DFT results

1. NbPt2 [Immm], In substituting for Pt, 1 in 18: optB88-vdW (remark: doubtful: it includes the strain energy of another functional's geometry) substitution energy E<sub>sub</sub> 1.15 eV